Calculated properties

- polar orthorhombic (Pca21) ZrO2 with N on 1.56% of the anion sites and F on 1.56% of the anion sites, stress-free, Zr32O62NF cell, uniform polarization reversal with the polar and spacer layers swapping roles: PBEsol (remark: not checked against measurements) polarization switching barrier 54.0 meV per formula unit, relative energy of the reversed state (initial state = 0, dopants not redistributed) 26.7 meV per formula unit, ferroelectric polarization P$_{s}$ along c, half of the total reversal 2P_s 53.3 μC cm⁻²
- cation-deficient wurtzite Al$_{0.75}$Sc$_{0.25}$N with 2.08% of cation sites vacant to compensate O on 6.25% of anion sites, (0001) epitaxial film, biaxial strain of -2%, alloy modelled by one Al$_{35}$Sc$_{12}$N$_{45}$O$_{3}$ SQS, spatially uniform P reversal passing through hexagonal BN-like layers: r2SCAN+rVV10 (remark: not checked against measurements) polarization switching barrier 427.3 meV per formula unit, relative energy of the reversed state (initial state = 0, dopants not redistributed) 11.1 meV per formula unit
- polar orthorhombic (Pca21) ZrO2 with Mg on 3.12% of the cation sites and W on 3.12% of the cation sites, stress-free, one quasi-random Zr30MgWO64 cell, uniform polarization reversal with oxygen crossing the cation planes, through Pbcm: r2SCAN (remark: not checked against measurements) polarization switching barrier 141.0 meV per formula unit, relative energy of the reversed state (initial state = 0, dopants not redistributed) -1.5 meV per formula unit, ferroelectric polarization P$_{s}$ along c, half of the total reversal 2P_s 69.9 μC cm⁻²
- wurtzite Al0.67Sc0.33N with Zn on 4.17% of the cation sites and Si on 4.17% of the cation sites, stress-free, one quasi-random Al28Sc16Si2Zn2N48 cell, uniform polarization reversal through the layered hexagonal structure: r2SCAN (remark: not checked against measurements) polarization switching barrier 98.8 meV per formula unit, relative energy of the reversed state (initial state = 0, dopants not redistributed) 3.3 meV per formula unit, ferroelectric polarization P$_{s}$ along c, half of the total reversal 2P_s 113.3 μC cm⁻²
- wurtzite AlN co-doped with Ca (8.33% of cation sites) and Zr (8.33% of cation sites), (0001) film under 0% biaxial strain, one quasirandom Al$_{40}$Ca$_{4}$Zr$_{4}$N$_{48}$ supercell, lowest of the unconstrained polarization-reversal paths found, 48 f.u. reversed: r2SCAN (remark: not checked against measurements) polarization switching barrier 74.0 meV per formula unit
- HfO$_{2}$, polar orthorhombic Pca21 structure, O sublattice 3.12% vacant with no charge compensation, (111) film, +2% biaxial strain, Hf$_{32}$O$_{62}$ supercell, uniform polarization reversal via the tetragonal phase: PBEsol (remark: not checked against measurements; the tetragonal structure is distorted) polarization switching barrier 62.9 meV per formula unit, relative energy of the reversed state (initial state = 0, dopants not redistributed) 2.0 meV per formula unit, ferroelectric polarization P$_{s}$ along c, half of the total reversal 2P_s 50.6 μC cm⁻²
- Lu-doped polar orthorhombic HfO$_{2}$ (Pca2₁) with Lu on 6.25% of cation sites and charge-compensating vacancies on 1.56% of O sites, (111) film under +2% biaxial strain, one quasirandom Hf$_{30}$Lu$_{2}$O$_{63}$ supercell, lowest of the unconstrained polarization-reversal paths found, 32 f.u. reversed: PBEsol (remark: not checked against measurements; the path passes a structure below both polar states) polarization switching barrier 22.1 meV per formula unit
- polar orthorhombic (Pca21) ZrO2 with La on 12.5% of the cation sites and W on 6.25% of the cation sites, stress-free, one quasi-random Zr26La4W2O64 cell, uniform polarization reversal through the tetragonal structure: HSE06 on r2SCAN+rVV10 geometries (remark: not checked against measurements; the path passes a structure below both polar states; probably an upper bound; the tetragonal structure is distorted) polarization switching barrier 1.8 meV per formula unit